DFT results

SiH4* + Cl* → SiH3* + HCl* over Rh(111) at an Cl precoverage of 4.0 per nm², 1.01 nm² cell / harmonic transition-state theory on optB88-vdW//rev-vdW-DF2 (remark: the same calculation in rev-vdW-DF2 missed its lab check on clean surfaces' barriers; an adsorbed state may be short-lived; it may split as it lands; the saddle has no imaginary mode on a rigid slab; a lower path, on which other bonds change too, may exist; DFT didn't follow the whole path) / log10 of the forward rate constant in s⁻¹ (200 °C, per site at unit coverages) 10.4 / log10 of the forward rate constant in s⁻¹ (300 °C, per site at unit coverages) 10.7 / log10 of the forward rate constant in s⁻¹ (400 °C, per site at unit coverages) 10.9
the reaction CCHO* → CCO* + H* on Mo(321) / harmonic transition-state theory on r2SCAN+rVV10//rev-vdW-DF2 (remark: the same calculation in rev-vdW-DF2 missed its lab check on barriers) / log10 of the forward rate constant in s⁻¹ (200 °C) 5.7 / log10 of the forward rate constant in s⁻¹ (300 °C) 7.0 / log10 of the forward rate constant in s⁻¹ (400 °C) 8.0 / log10 of the backward rate constant in s⁻¹ (300 °C, per site at unit coverages) 4.5
conversion of adsorbed CCH2CH2CCCH2CHC and adsorbed oxygen into adsorbed CCH2CH2CCCHCHC and adsorbed OH on Ru(0001) / harmonic transition-state theory on RPBE//rev-vdW-DF2 / log10 of the forward rate constant in s⁻¹ (200 °C, per site at unit coverages) -3.7 / log10 of the forward rate constant in s⁻¹ (300 °C, per site at unit coverages) -0.8 / log10 of the forward rate constant in s⁻¹ (400 °C, per site at unit coverages) 1.2 / log10 of the backward rate constant in s⁻¹ (300 °C, per site at unit coverages) 3.8
Ti(HCl)N* formation from Ti(NH)Cl* on N/Ti-terminated TiN(100) / harmonic transition-state theory on optB88-vdW//rev-vdW-DF2 (remark: the same calculation in rev-vdW-DF2 missed its lab check on barriers; probably too high; no saddle, and the path may rise further; a reactant or product has no intact minimum) / log10 of the forward rate constant in s⁻¹ (200 °C) -17.2 / log10 of the forward rate constant in s⁻¹ (300 °C) -11.7 / log10 of the forward rate constant in s⁻¹ (400 °C) -7.8
N-transfer step from adsorbed CH3C(O)N to the Ni(111) surface, CH3C(O)N* → CH3CO* + N* / harmonic transition-state theory on r2SCAN+rVV10//rev-vdW-DF2 (remark: the same calculation in rev-vdW-DF2 missed its lab check on barriers) / log10 of the forward rate constant in s⁻¹ (200 °C) 0.3 / log10 of the forward rate constant in s⁻¹ (300 °C) 2.4 / log10 of the forward rate constant in s⁻¹ (400 °C) 3.9 / log10 of the backward rate constant in s⁻¹ (300 °C, per site at unit coverages) 8.0
dissociation of adsorbed OH into adsorbed H and O on Pt(111) / harmonic transition-state theory on optB88-vdW//rev-vdW-DF2 (remark: the same calculation in rev-vdW-DF2 missed its lab check on barriers) / log10 of the forward rate constant in s⁻¹ (200 °C) 3.7 / log10 of the forward rate constant in s⁻¹ (300 °C) 5.3 / log10 of the forward rate constant in s⁻¹ (400 °C) 6.5 / log10 of the backward rate constant in s⁻¹ (300 °C, per site at unit coverages) 4.7
the reaction AlH(acac)* → Al(acac)* + H* on Al/Ir-terminated IrAl(110), acac: acetylacetonate / harmonic transition-state theory on optB88-vdW//rev-vdW-DF2 (remark: the same calculation in rev-vdW-DF2 missed its lab check on barriers; a bond is so stretched that an adsorbate may be little more than its pieces) / log10 of the forward rate constant in s⁻¹ (200 °C) 11.6 / log10 of the forward rate constant in s⁻¹ (300 °C) 11.9 / log10 of the forward rate constant in s⁻¹ (400 °C) 12.1
dissociation of adsorbed WF2 into WF* and F* on Si-terminated t-WSi2(112) (tetragonal) / harmonic transition-state theory on rev-vdW-DF2 (remark: this method missed its lab check on barriers) / log10 of the forward rate constant in s⁻¹ (200 °C) 11.9 / log10 of the forward rate constant in s⁻¹ (300 °C) 12.0 / log10 of the forward rate constant in s⁻¹ (400 °C) 12.0 / log10 of the backward rate constant in s⁻¹ (300 °C, per site at unit coverages) 0.8
Co(CO)3* → Co(CO)2* + CO* on Si-terminated CoSi2(111) / harmonic transition-state theory on optB88-vdW//rev-vdW-DF2 (remark: the same calculation in rev-vdW-DF2 missed its lab check on barriers; no saddle, as the path falls straight to the products) / log10 of the forward rate constant in s⁻¹ (200 °C) 8.0 / log10 of the forward rate constant in s⁻¹ (300 °C) 8.7 / log10 of the forward rate constant in s⁻¹ (400 °C) 9.1 / log10 of the backward rate constant in s⁻¹ (300 °C, per site at unit coverages) 1.9
reaction ScCpCl* → ScCl* + (Cp)* on Al/Sc-terminated Al3Sc(111) / harmonic transition-state theory on r2SCAN+rVV10//rev-vdW-DF2 (remark: the same calculation in rev-vdW-DF2 missed its lab check on barriers; DFT didn't follow the whole path) / log10 of the forward rate constant in s⁻¹ (200 °C) -7.7 / log10 of the forward rate constant in s⁻¹ (300 °C) -4.1 / log10 of the forward rate constant in s⁻¹ (400 °C) -1.6 / log10 of the backward rate constant in s⁻¹ (300 °C, per site at unit coverages) 5.5
H atom transfer from adsorbed CH3CH(CH2)CH3 to the Al-terminated θ-CuAl2(001) surface, leaving CH3C(CH2)CH3* / harmonic transition-state theory on optB88-vdW//rev-vdW-DF2 (remark: the same calculation in rev-vdW-DF2 missed its lab check on barriers) / log10 of the forward rate constant in s⁻¹ (200 °C) 4.7 / log10 of the forward rate constant in s⁻¹ (300 °C) 6.2 / log10 of the forward rate constant in s⁻¹ (400 °C) 7.2 / log10 of the backward rate constant in s⁻¹ (300 °C, per site at unit coverages) 7.4
dissociation of adsorbed HCN into CN* and H* on Si-terminated t-MoSi2(112) (tetragonal) / harmonic transition-state theory on optB88-vdW//rev-vdW-DF2 (remark: the same calculation in rev-vdW-DF2 missed its lab check on barriers; the surface itself rearranges) / log10 of the forward rate constant in s⁻¹ (200 °C) 0.5 / log10 of the forward rate constant in s⁻¹ (300 °C) 2.8 / log10 of the forward rate constant in s⁻¹ (400 °C) 4.5
elementary step Al(CH3)3* + TiBr4* → Al(CH3)3Br* + TiBr3* on the Al-terminated (110) surface of γ-TiAl / harmonic transition-state theory on optB88-vdW//rev-vdW-DF2 (remark: the same calculation in rev-vdW-DF2 missed its lab check on barriers; the path may rise further; a much lower path may exist; only an estimate, as no saddle converged) / log10 of the forward rate constant in s⁻¹ (200 °C, per site at unit coverages) -14.0 / log10 of the forward rate constant in s⁻¹ (300 °C, per site at unit coverages) -9.4 / log10 of the forward rate constant in s⁻¹ (400 °C, per site at unit coverages) -6.2 / log10 of the backward rate constant in s⁻¹ (300 °C, per site at unit coverages) -7.1
surface decomposition of SiHCl* to SiCl* + H* on the Si termination of TaSi2(10-12) / harmonic transition-state theory on RPBE//rev-vdW-DF2 / log10 of the forward rate constant in s⁻¹ (200 °C) 13.0 / log10 of the forward rate constant in s⁻¹ (300 °C) 13.1 / log10 of the forward rate constant in s⁻¹ (400 °C) 13.1 / log10 of the backward rate constant in s⁻¹ (300 °C, per site at unit coverages) 10.7
the reaction HCHO* → HCO* + H* on Ir(111) precovered with 13.6 F per nm², 1.03 nm² cell / harmonic transition-state theory on optB88-vdW//rev-vdW-DF2 (remark: the same calculation in rev-vdW-DF2 missed its lab check on clean surfaces' barriers) / log10 of the forward rate constant in s⁻¹ (200 °C) 5.6 / log10 of the forward rate constant in s⁻¹ (300 °C) 6.7 / log10 of the forward rate constant in s⁻¹ (400 °C) 7.6 / log10 of the backward rate constant in s⁻¹ (300 °C, per site at unit coverages) 4.7
the reaction Al(C2H5)2* + TaI5* → Al(C2H5)2I* + TaI4* on Al-terminated Al3Ta(110) / harmonic transition-state theory on RPBE//rev-vdW-DF2 (remark: a lower minimum lies just before the saddle; further bonds break past the saddle) / log10 of the forward rate constant in s⁻¹ (200 °C, per site at unit coverages) 9.9 / log10 of the forward rate constant in s⁻¹ (300 °C, per site at unit coverages) 10.2 / log10 of the forward rate constant in s⁻¹ (400 °C, per site at unit coverages) 10.3
ligand-loss step Al(CH3CH(CH2)CH3)F_ads → AlF_ads + CH3CH(CH2)CH3_ads on the Al/Co-terminated CoAl(110) slab / harmonic transition-state theory on RPBE//rev-vdW-DF2 / log10 of the forward rate constant in s⁻¹ (200 °C) 6.7 / log10 of the forward rate constant in s⁻¹ (300 °C) 7.7 / log10 of the forward rate constant in s⁻¹ (400 °C) 8.3 / log10 of the backward rate constant in s⁻¹ (300 °C, per site at unit coverages) 7.2
MoO2(NH)Br* → MoO2(HBr)N* on the Mo/N-terminated β-Mo2N(001) surface / harmonic transition-state theory on r2SCAN+rVV10//rev-vdW-DF2 (remark: the same calculation in rev-vdW-DF2 missed its lab check on barriers; the program warned about an electronic state; a reactant or product has no intact minimum) / log10 of the forward rate constant in s⁻¹ (200 °C) -12.5 / log10 of the forward rate constant in s⁻¹ (300 °C) -7.9 / log10 of the forward rate constant in s⁻¹ (400 °C) -4.7
the reaction CH3CH2CH3* → CH3CH2CH2* + H* on Cu(111) / harmonic transition-state theory on r2SCAN+rVV10//rev-vdW-DF2 (remark: the same calculation in rev-vdW-DF2 missed its lab check on barriers) / log10 of the forward rate constant in s⁻¹ (200 °C) -1.7 / log10 of the forward rate constant in s⁻¹ (300 °C) 0.6 / log10 of the forward rate constant in s⁻¹ (400 °C) 2.3 / log10 of the backward rate constant in s⁻¹ (300 °C, per site at unit coverages) 6.8 / log10 of the reaction probability per collision from the gas (300 °C) -11.0
reaction Pt(cyclo[CH2CH2CHCHCH2CHCHCH])(CH3)2* → Pt(CH3)2* + cyclo[CH2CH2CHCHCH2CHCHCH]* on Si-terminated PtSi(011) (axes b < a < c) / harmonic transition-state theory on r2SCAN+rVV10//rev-vdW-DF2 (remark: the same calculation in rev-vdW-DF2 missed its lab check on barriers; the saddle is mainly another motion than the bond's breaking) / log10 of the forward rate constant in s⁻¹ (200 °C) 1.7 / log10 of the forward rate constant in s⁻¹ (300 °C) 3.7 / log10 of the forward rate constant in s⁻¹ (400 °C) 5.2
reaction Si3H8* → SiH3SiH2* + SiH3* on Si-terminated C54-TiSi2(111) precovered with 10.3 Cl per nm², 1.36 nm² cell / harmonic transition-state theory on optB88-vdW//rev-vdW-DF2 (remark: the same calculation in rev-vdW-DF2 missed its lab check on clean surfaces' barriers; the surface itself rearranges; the layer rearranges into a lower form than its reference; an adsorbed state may be short-lived; it may split as it lands; the layer has a lower arrangement that the search missed; the saddle has no imaginary mode on a rigid slab; counts from the reactant's rearranged layer; the top may be too high, as its layer is in a higher form than the reactant's; may include a further rebuilding of the surface) / log10 of the forward rate constant in s⁻¹ (200 °C) -15.0 / log10 of the forward rate constant in s⁻¹ (300 °C) -10.6 / log10 of the forward rate constant in s⁻¹ (400 °C) -7.5
surface reaction CHCCH(ads) → CHC(ads) + CH(ads) on Ni/Si-terminated NiSi(111) with preadsorbed Si at a coverage of 10.4 nm⁻², 1.16 nm² cell / harmonic transition-state theory on optB88-vdW//rev-vdW-DF2 (remark: the same calculation in rev-vdW-DF2 missed its lab check on clean surfaces' barriers; the surface itself rearranges) / log10 of the forward rate constant in s⁻¹ (200 °C) -10.0 / log10 of the forward rate constant in s⁻¹ (300 °C) -5.9 / log10 of the forward rate constant in s⁻¹ (400 °C) -2.9 / log10 of the backward rate constant in s⁻¹ (300 °C, per site at unit coverages) -6.8
the reaction CoCp(CO)2* + O* → Co(cyclo[CCHCHCHCH])(CO)2* + OH* on Co(0001) / harmonic transition-state theory on RPBE//rev-vdW-DF2 / log10 of the forward rate constant in s⁻¹ (200 °C, per site at unit coverages) -0.7 / log10 of the forward rate constant in s⁻¹ (300 °C, per site at unit coverages) 1.7 / log10 of the forward rate constant in s⁻¹ (400 °C, per site at unit coverages) 3.4 / log10 of the backward rate constant in s⁻¹ (300 °C, per site at unit coverages) 6.8
the reaction AlH(N(CH3)2)* → AlH* + N(CH3)2* on Al-terminated RuAl(100) / harmonic transition-state theory on r2SCAN+rVV10//rev-vdW-DF2 (remark: the same calculation in rev-vdW-DF2 missed its lab check on barriers) / log10 of the forward rate constant in s⁻¹ (200 °C) 0.2 / log10 of the forward rate constant in s⁻¹ (300 °C) 2.7 / log10 of the forward rate constant in s⁻¹ (400 °C) 4.4 / log10 of the backward rate constant in s⁻¹ (300 °C, per site at unit coverages) 9.9